Calculated properties

formula	space group	system	functional	remark	result
Al1 Cr1 Mo1	I4mm	(110) surface, 6.6 Å thin film	PW91	doubtful: it includes the strain energy of another functional's geometry	specific surface energy 2.2 J/m2
InAs (indium(III) arsenide)	-	slab cut parallel to the (110) plane, thickness of about 9 Å, with substitution of the outermost As by N	DFT (PBE)	-	ionization potential 4.8 eV
WMo3S8	Imm2	neutral S interstitial, 24-atom cell	HSE06@PBE	-	calculated largest eigenvalue gap in the neighborhood of the Fermi level 0.994 eV; calculated energy separation between the highest filled and lowest empty states 0.994 eV
MgIn2Sb	Cm	-	PET-OMat-S (machine-learned potential)	-	volume 27 A^3/atom
Ga2SeS	C2/m	sheet, 1 layer	r²SCAN+rVV10	-	ionization potential 6.2 eV
Al2 In1 P3	Imm2	-	DFT (PBE)	-	calculated min. direct gap 1.685 eV
In (indium)	Fm3̄m	point defect Hᵢ⁰, periodic cell with 27 atoms	DFT (PBEsol)	-	DOS near EF (about ±0.4 eV) 0.449 states/eV per atom
Ge4 Nb1 Ti1	F222	(110) surface, 4.3 Å thin film	r2SCAN meta-GGA	doubtful: it includes the strain energy of another functional's geometry	specific surface energy 1.3 J/m2
Ba1 Pt2 S3	P4₁2₁2	point defect Ca_Ba, 1 of 4 replaced	DFT (PBE)	-	substitutional energy 0.8 eV
As1 Mg6 Sb3	R3̄m	-	DFT (PBEsol)	-	ΔEf -0.3 eV atom⁻¹
Al3 Ga1 O6	R3	point defect Sn_Al (site 2 of 3), x_Sn = 8.33%	DFT-LDA	doubtful: the moment doesn't fit the electron count, so bands are partly filled on this k-mesh	cell spin magnetic moment 0.855 μ_B; max. atomic spin moment ms 0.228 μ_B
Cu4 Pt1	Immm	point defect Pt_Cu⁰ (next to 8 Cu and 4 Pt), in the copper-rich limit, using a cell of 35 atoms	DFT (PBEsol)	-	E_form 0.3 eV